DFT results

We ran SevenNet-0 (machine-learned potential) on NiPdSi2 (P4mm) (remark: doubtful) and found that its enthalpy of mixing ΔH_mix from the Pmmn end members NiSi and PdSi is 32.93 meV per atom.

We ran DFT (PBEsol) on Ni3PdSi4 (I4mm) (remark: doubtful: the cell and its end members may not have kept one structure) and found that its enthalpy of mixing ΔH_mix from the Pmmn end members NiSi and PdSi is 35.02 meV per atom.